DFT results

formula & space group & case & method & remark & result \\
\hline
Ag2 In2 S3 Se1 & C2 & - & r2SCAN+rVV10 & - & highest lattice vibrational frequency 342 1/cm; frequency of the highest longitudinal optical (LO) mode at the Γ point 342 1/cm; ⟨ωph⟩ 161 1/cm; Debye temperature θD from the average phonon frequency 308 K; largest gap in the phonon spectrum 45 1/cm; zero-point energy 29.9 meV/atom \\
chalcopyrite CuBSe2 & - & conduction electrons & PBEsol on HSE06 bands + SOC & - & a-axis drift mobility (300 K) 860 cm² V⁻¹ s⁻¹; drift mobility μc along c at T = 300 K 530 cm² V⁻¹ s⁻¹ \\
Ga1 Ir1 Li2 & F-43m & valence-band holes & HSE06 + SOC & - & S at carrier concentration 1e+18 cm⁻³ and T = 900 K -10 uV/K; S at carrier concentration 1e+19 cm⁻³ and T = 900 K -10 uV/K; S at carrier concentration 1e+20 cm⁻³ and T = 900 K -10 uV/K; S at carrier concentration 1e+21 cm⁻³ and T = 900 K -11 uV/K \\
Na1 S7 Si1 Y3 & P63 & - & DFT-r2SCAN & without LO-TO splitting & highest Γ-point phonon frequency 551 1/cm \\
Se2 Te1 & R-3m & valence-band holes & HSE06 + SOC & - & S at carrier concentration 1e+18 cm⁻³ and T = 300 K 492 uV/K; S at carrier concentration 1e+19 cm⁻³ and T = 300 K 326 uV/K; S at carrier concentration 1e+20 cm⁻³ and T = 300 K 200 uV/K; S at carrier concentration 1e+21 cm⁻³ and T = 300 K 70 uV/K \\
Cd1 Hg1 Te2 & Cm & - & r2SCAN+rVV10 & - & convex hull distance ΔE_hull 9 meV/atom; cohesive energy per atom 2.10 eV atom⁻¹; crystal density 6.80 g/cc; E_form (SOC) -0.334 eV atom⁻¹ \\
Ag1 Ga1 O8 Se2 & C2/m & - & DFT-r2SCAN & - & constant-volume specific heat capacity at 298 K 0.477 kJ/(kg K) \\
Ge1 Li2 S4 Sr1 & I-42m & Sr 3d5/2 & DFT-HSE06 & - & electron binding energy with the valence band edge Ev taken as zero 131.43 eV \\
Zn3Al2SeS5 & R3 & electrons & r2SCAN + SOC & - & S at carrier concentration 1e+18 cm⁻³ and T = 300 K -309 uV/K; S at carrier concentration 1e+19 cm⁻³ and T = 300 K -132 uV/K; S at carrier concentration 1e+20 cm⁻³ and T = 300 K -41 uV/K \\
BaGe2O5 & Cmce & at 600 K & DFT-r2SCAN & - & κ-weighted median phonon group velocity for transport along the most conductive direction 2.2 km/s; median τ of heat-carrying phonons along the κ_max direction 2.9 ps \\
Ag3 Cr1 Se4 & P-43m & - & r2SCAN+rVV10 & - & Ag phonon band center 87 1/cm; Cr phonon band center 225 1/cm; Se phonon band center 144 1/cm \\
CuFeS2 (copper iron sulfide) & I-42d & - & r2SCAN and HSE06 & - & largest ωLO among the polar modes 400 1/cm \\